Crystal & Symmetry & System & Method & Remark & Result & measured \\
\hline
barium strontium silver antimonide (BaSrAgSb) & F4̄3m, cubic & - & PBEsol & doubtful & mean electronic dielectric constant ε_∞ 42.08; directionally averaged long-wavelength refractive index 6.487 & - \\
CsAgCdTe2 & I-4m2 & - & PBEsol & doubtful & mean electronic dielectric constant ε_∞ 7.679; directionally averaged long-wavelength refractive index 2.771 & - \\
FrKGaAgCl₆ & F4̄3m, cubic & - & PBEsol & doubtful & mean electronic dielectric constant ε_∞ 4.135; directionally averaged long-wavelength refractive index 2.034 & - \\
potassium tantalum niobium oxide (K₂TaNbO₆) & Cm, monoclinic & uniaxially strained by +2% along [001] & r2SCAN+D3(BJ)-ATM & - & mean electronic dielectric constant ε_∞ 4.798; directionally averaged long-wavelength refractive index 2.191 & KTa0.5Nb0.5O3 (alloy): refractive index = 2.275 (film, at 488 nm) \\
InAlPAs & Pmm2, orthorhombic & uniaxially strained by +3% along [001] & PBEsol & doubtful & mean electronic dielectric constant ε_∞ 10.90; directionally averaged long-wavelength refractive index 3.301 & - \\
NaAs₄N₃O₆ & P6/mmm, hexagonal & - & SOGGA & - & mean electronic dielectric constant ε_∞ 3.594; lowest photon energy hν with α ≥ 10 μm⁻¹ 3.863 eV; reflectance at 589 nm 13.19 %; n at 589 nm 2.141; optical extinction coefficient at a wavelength of 589 nm 0.000; n at 193 nm 2.148 & - \\
Ba₂AgAuTe₂F₂ & P4̄m2, tetragonal & - & HLE16 & - & mean electronic dielectric constant ε_∞ 5.426; directionally averaged long-wavelength refractive index 2.329 & - \\
TiSiC2 & P63mc & +1.2% shear strain between [0001] and [11-20] & PBEsol & doubtful & mean electronic dielectric constant ε_∞ 15.13; directionally averaged long-wavelength refractive index 3.890 & - \\
AuAlGeSe₄ & I4̄, tetragonal & - & PBEsol & doubtful & mean electronic dielectric constant ε_∞ 11.05; directionally averaged long-wavelength refractive index 3.325 & - \\
B₄P₃As & I4̄2m, tetragonal & - & EV93 & - & mean electronic dielectric constant ε_∞ 9.245; directionally averaged long-wavelength refractive index 3.041 & - \\
LuSbO₃ & R3m, rhombohedral & - & PBEsol & - & mean electronic dielectric constant ε_∞ 4.208; directionally averaged long-wavelength refractive index 2.051; birefringence Δn (n_e − n_o) -0.073 & - \\
Pb2Zn2SSe3 & R3m & - & PBEsol & doubtful & mean electronic dielectric constant ε_∞ 9.252; directionally averaged long-wavelength refractive index 3.042 & - \\
NaBa₂O₆Br & Fm3̄m, cubic & - & PBEsol & doubtful & mean electronic dielectric constant ε_∞ 4.060; directionally averaged long-wavelength refractive index 2.015 & - \\
ScPS₂Se₂ & P1, triclinic & - & PBEsol & doubtful & mean electronic dielectric constant ε_∞ 7.993; directionally averaged long-wavelength refractive index 2.827 & - \\
potassium gallium bromide (KGaBr₆) & P1, triclinic & - & EV93 & - & mean electronic dielectric constant ε_∞ 2.955; directionally averaged long-wavelength refractive index 1.719 & - \\
sodium bismuth sulfide (NaBiS₂) & R3̄m, rhombohedral & starting from the P3̄m1 structure & PBEsol & - & mean electronic dielectric constant ε_∞ 8.649; directionally averaged long-wavelength refractive index 2.941 & - \\
potassium vanadium nitride (KVN₂) & Fd3̄m, cubic & - & SG4 & doubtful & mean electronic dielectric constant ε_∞ 18.04; directionally averaged long-wavelength refractive index 4.247 & - \\
rubidium aluminum bismuth hydride (RbAlBiH) & P3m1, trigonal & - & SG4 & doubtful & mean electronic dielectric constant ε_∞ 11.74; directionally averaged long-wavelength refractive index 3.427 & - \\
GaAl₃P₂Sb₂ & Amm2, orthorhombic & - & r2SCAN+D3(BJ) & doubtful & mean electronic dielectric constant ε_∞ 9.663; directionally averaged long-wavelength refractive index 3.109 & - \\
rubidium gallium phosphide (RbGaP) & C2/m, monoclinic & - & PBEsol & doubtful & mean electronic dielectric constant ε_∞ 9.725; directionally averaged long-wavelength refractive index 3.118 & - \\
Sr₂SnGeP₄ & I4̄, tetragonal & - & PBEsol & doubtful & mean electronic dielectric constant ε_∞ 10.73; directionally averaged long-wavelength refractive index 3.276 & - \\
zirconium iridium rhodium arsenide (Zr₄IrRh₃As₄) & P4̄3m, cubic & - & PBEsol & doubtful & mean electronic dielectric constant ε_∞ 17.00; directionally averaged long-wavelength refractive index 4.124 & - \\
mercury vanadium oxide (HgV₂O₆) & Amm2, orthorhombic & - & PBEsol & doubtful & mean electronic dielectric constant ε_∞ 4.359; directionally averaged long-wavelength refractive index 2.088 & - \\
zinc aluminum tin nitride (ZnAl₂SnN₄) & Pm, monoclinic & - & PBEsol & doubtful & mean electronic dielectric constant ε_∞ 6.128; directionally averaged long-wavelength refractive index 2.475 & - \\